Computed values

Q: What does RPBE//rev-vdW-DF2 give for Ir(100) with adsorbed CH3C(CH)O (remark: the same calculation in rev-vdW-DF2 missed its lab check)?
A: The formation energy (gas-phase references: CH4, H2O, H2) is 3.28 eV.